Ba3SnTi2O9 (P4/mmm), (100) plane strained biaxially by +0.5%
functional: PBE
lattice constant c: 12.25 Å
D_calc: 6.270 g/cm3
nearest-neighbor distance averaged over all atoms: 2.182 Å
minimum distance from Sn to its nearest neighbors: 2.032 Å
longest Sn–neighbour distance in the first coordination sphere: 2.146 Å
strain perpendicular to the (100) plane: -0.345 %